Computed values

* La4O3 (I4/mmm), +1% biaxial strain in the (001) plane, other dimensions held: DFT (r2SCAN) ⟨dNN⟩ 2.572 angstrom, distance from lanthanum to the closest atom in its first coordination shell 2.546 angstrom, first-shell La bond distance (max.) 2.639 angstrom
* YPdGeSi (Cmcm), +1.5% (010) biaxial strain, out-of-plane dimension fixed: DFT (r2SCAN) ⟨dNN⟩ 2.634 angstrom, distance from silicon to the closest atom in its first coordination shell 2.428 angstrom, first-shell Si bond distance (max.) 2.441 angstrom
* Pd4PtSe (C2/m), lattice fixed to that of Pd4PtTe: DFT (PBEsol) ⟨dNN⟩ 2.727 angstrom, average nearest-neighbor distance at the 12-coordinate Se site 2.815 angstrom
* Sn3Ge (I-42d), on the lattice of InSn3: DFT (r2SCAN) ⟨dNN⟩ 2.962 angstrom, average nearest-neighbor distance at the 6-coordinate Ge site 2.985 angstrom
* WMo2O8 (P-3m1), +3% biaxial strain in the (001) plane, other dimensions held: rev-vdW-DF2 ⟨dNN⟩ 1.808 angstrom, distance from tungsten to the closest atom in its first coordination shell 1.965 angstrom, first-shell W bond distance (max.) 1.965 angstrom
* AuCu3Sn4 (C2/m), -2.4% (100) biaxial strain, out-of-plane dimension fixed: DFT (r2SCAN) ⟨dNN⟩ 2.583 angstrom, distance from tin to the closest atom in its first coordination shell 2.615 angstrom, first-shell Sn bond distance (max.) 2.769 angstrom
* orthorhombic MnCoSi (Pnma), +2% uniaxial strain along [010], other dimensions held: DFT (r2SCAN) ⟨dNN⟩ 2.365 angstrom, distance from silicon to the closest atom in its first coordination shell 2.264 angstrom, first-shell Si bond distance (max.) 2.587 angstrom
* HfTi2N3 (C2/m), +1% (010) biaxial strain, out-of-plane dimension fixed: DFT (r2SCAN) ⟨dNN⟩ 2.131 angstrom, distance from titanium to the closest atom in its first coordination shell 2.084 angstrom, first-shell Ti bond distance (max.) 2.314 angstrom
* CuPbSiP3 (Cm), on the lattice of CuGeSiP3: DFT (r2SCAN) ⟨dNN⟩ 2.284 angstrom, average nearest-neighbor distance at the 4-coordinate Pb site 2.700 angstrom
* Ga7P4As3 (R3m), lattice fixed to that of In7P4As3: DFT (r2SCAN) ⟨dNN⟩ 2.566 angstrom, average nearest-neighbor distance at the 4-coordinate Ga site 2.595 angstrom
* PbHg2S3 (P3m1), lattice fixed to that of PbCd2S3: hybrid DFT (HSE06) ⟨dNN⟩ 2.595 angstrom, average nearest-neighbor distance at the 4-coordinate Hg site 2.566 angstrom
* Ir5Ni (Cmmm), on the lattice of Ir5Pt: DFT (r2SCAN) ⟨dNN⟩ 2.707 angstrom, average nearest-neighbor distance at the 12-coordinate Ni site 2.739 angstrom